| crystal | space group | functional | theoretical least direct gap [eV] |
|---|---|---|---|
| CuMgAlTe₃ | #17 | r²SCAN+rVV10 | 1.66 |